the gas-phase dissociative electron attachment e⁻ + Zr(MeCp)2 → Zr(MeCp) + MeCp⁻ was studied in B2GP-PLYP-D3(BJ)//ωB97X-D3(BJ) (remark: not checked against measurements; a ground state's spin is unsure; an electronic state is unsure), where its 0 K thermochemical threshold energy equals 3.52 eV.

Within r2SCAN+rVV10, atomic H adsorbed on amorphous SiO2 with 2.1 OSiMe3 and 2.1 OH per nm² (areal density of adsorbates: 0.69 nm⁻²) (remark: one small patch, and a learned potential made the glass; the surface is metastable, as it has a lower form; at best metastable, as a reacted form is lower in r2SCAN+rVV10) is found to have a shortest nonbonded H···O distance between adsorbate H and surface O of 2.71 angstrom.

An O atom (bonded to 2 In and 2 Ga; 3.30 Å from the defect) at an O vacancy holding one H (charge -1; as H on metal; the missing O was bonded to 2 In and 1 Zn; nearest metals In at 1.9 Å, In at 2.0 Å, In at 2.6 Å, Ga at 3.2 Å and Ga at 3.3 Å) in amorphous InGaZnO4 cooled from the melt at 270 K/ps was studied in HSE06 on r2SCAN geometries (remark: such values missed their lab check; a learned potential made the glass; metals trap two of the electrons, and in HSE06 such forms are almost never as stable as charge +1; includes a lasting rearrangement of the glass), where its ¹⁷O quadrupole coupling C_Q (eQV_zz/h) equals 3.43 MHz.

The reaction O-[C3H9Si]* + HfI4 → O-HfI3* + [C3H9Si]I at a full inhibitor layer of (dimethylamino)trimethylsilane (bound by SiMe3(NMe2) + H* → SiC3H9* + C2H7N; 2.5 per nm²) on a-HfO2 with a surface OH coverage of 6.7 per nm² (10 Pa gas pressure, 1.19 nm² cell) was studied in transition-state theory on optB88-vdW//r2SCAN+rVV10 (remark: not checked against measurements; from a constrained structure, not a true saddle; one patch of a glass that a learned potential made; with estimated vibrations), where its activation energy for reaction out of the adsorbed state from the Arrhenius equation at 250 °C equals 0.88 eV, its log10 k_fwd (k_fwd in s⁻¹, adsorbed reactant) at 250 °C equals 4.6 and its lg of the reactive collision probability at the surface at 250 °C equals -5.3.

Within PBEsol ΔSCF on r2SCAN+rVV10 geometries, an F atom (in F3Si; bonded to Si, and to Zr of the surface) of reacted SiF4 (split into F3Si (on O and Zr) and F (on Zr)) on bare monoclinic ZrO2(-111) (coverage 0.75 per nm²) (remark: not checked against measurements; other products may be lower) is found to have a F 1s core-level shift (CLS) from the line of F bound to Si in gas-phase SiF4 of -1.80 eV.

Within HSE06 (partly with r2SCAN force constants) + T-matrix and Boltzmann transport, the point defect O_i in cubic gallium monophosphide (q = -2, no scattering by free electrons or holes) (remark: the same calculation in r2SCAN missed its lab check on dopants that give free carriers; the defect's scattering is probably a little low) is found to have a κ_lat(300 K) at a defect concentration of 1×10¹⁷ cm⁻³ of 113 W/(m·K), a phonon thermal conductivity at 300 K and a defect density of 1 × 10¹⁸ cm⁻³ of 109 W/(m·K), a κph (T = 300 K, n_def = 1 × 10¹⁹ cm⁻³) of 84.2 W/(m·K), a lattice thermal conductivity κL (300 K, 1e20 defects/cm³) of 41.6 W/(m·K) and a lattice thermal conductivity at 300 K for a defect concentration of 1 × 10²¹ cm⁻³ of 17.6 W/(m·K).

Within LAK on r2SCAN geometries, an In atom (bonded to 6 O; 3.05 Å from the defect) at interstitial H (charge -1; as H on metal; nearest metals Zn at 1.7 Å, In at 2.0 Å, In at 3.0 Å, Zn at 3.1 Å and In at 3.5 Å) in amorphous In-Ga-Zn oxide (In:Ga:Zn = 5:1:3) (remark: such values missed their lab check, which had only other elements; a learned potential made the glass; usually not the lowest form at this charge) is found to have a quadrupole coupling constant C_Q of ¹¹⁵In of 68 MHz.

Within rev-vdW-DF2, the reaction Al(C2H5)(Cp)* → Al(Cp)* + C2H5* on Al-terminated θ-CuAl2(001) (remark: this method puts whole depositions too far uphill; a bond is so stretched that an adsorbate may be little more than its pieces) is found to have a reaction energy relative to isolated adsorbed species, without coadsorbate interactions of -0.04 eV.

Within RPBE + transition-state theory with r2SCAN vibrations, hafnium disilicide (Cmcm) (Hf excess of 0.2 at.%) (remark: the same calculation in r2SCAN missed its lab check on diffusion in compounds; a lower path may exist) is found to have a local Arrhenius slope −kB ∂ln D/∂(1/T) at 300 °C for net-transport, non-tracer D of whole formula units along b of 3.38 eV, a log10 of the mass-transport (not tracer) diffusion coefficient of whole formula units in cm²/s at 100 °C along the b axis of -51.4, a log10 of the mass-transport (not tracer) diffusion coefficient of whole formula units in cm²/s at 300 °C along the b axis of -35.5 and a log10 of the mass-transport (not tracer) diffusion coefficient of whole formula units in cm²/s at 400 °C along the b axis of -31.1.

Within RPBE on r2SCAN geometries, 1/2[1-10](110) slip in zirconium(III) nitride (Fm-3m) (2% in-plane biaxial compression) (remark: not checked against measurements) is found to have an unstable stacking energy, atoms relaxed only perpendicular to the fault plane of 1310 mJ/m².

Within rev-vdW-DF2, monolayer PtSe2 on monolayer ZrS2 (parallel, AbC AbC → AbC BcA sliding) (stacking listed bottom to top, anions in uppercase, layers strained to a common in-plane lattice constant) (remark: not checked against measurements) is found to have a lattice parameter of 3.686 angstrom, a change in the electrostatic potential step (top vacuum minus bottom vacuum) of 63.8 mV and a switchable 2D sheet polarization (half the size of the change in dipole per area normal to the plane) of 0.282 pC/m.

The etch step *AlF2 + HF(g) → *AlF2-F + H (on 1 O) (HF splitting its H-F bond) on fluorinated α-Al2O3(0001), with 5.1 terminal F and 5.1 bridging F per nm² (cell area 1.37 nm²) was studied in r2SCAN+rVV10 (remark: charges from the smooth valence density), where its overall Bader (AIM) charge on the atoms of gas-phase origin at the TS geometry equals -0.02 e.

the In–Lu pair (neutral atoms, isolated) (lowest electronic state found, classical scattering, repulsive part of the potential, Lu projectile on a stationary In target, lab-frame energy) was studied in scalar-relativistic r2SCAN (remark: not checked against measurements), where its Sn at 252 eV equals 652 eV Å², its Sn at 757 eV equals 1240 eV Å², its Sn at 2524 eV equals 2390 eV Å² and its Sn at 7572 eV equals 4060 eV Å².

dissociation of adsorbed CH3C(CH2)(CH3)N into CH3C(CH2)CH3* and N* on Si-terminated TaSi2(10-12) was studied in harmonic transition-state theory on optB88-vdW//rev-vdW-DF2 (remark: the same calculation in rev-vdW-DF2 missed its lab check on barriers; the surface itself rearranges; the barrier may be far too high, as the path may not begin at the reactant's lowest pose), where its log10(k1/s⁻¹), forward step, T = 200 °C equals 6.8, its log10(k1/s⁻¹), forward step, T = 300 °C equals 8.1, its log10(k1/s⁻¹), forward step, T = 400 °C equals 9.0 and its log₁₀(k_−1/s⁻¹), reverse step, per site with θ = 1 for each reacting adsorbate, T = 300 °C equals 9.0.

The point defect Ru_i in Y3Al5O12 garnet was studied in DD-RSH-CAM (remark: a lower state may be missing; a further charge may be stable; a charge may not be stable; the carriers may be the host's own; this method missed its lab check), where its maximum stable charge state, q_max equals 6 e.

the Pd–Os pair (neutral atoms, isolated) (ΔE = E_pair − ΣE_atom, lowest electronic state identified) was studied in scalar-relativistic r2SCAN (remark: not checked against measurements), where its E_int at R = 0.4 Å equals 7846.4 eV, its E_int at R = 0.45 Å equals 5426.6 eV, its E_int at R = 0.5 Å equals 3846.6 eV, its E_int at R = 0.6 Å equals 2084.7 eV, its E_int at R = 0.7 Å equals 1193.3 eV and its E_int at R = 0.8 Å equals 693.3 eV.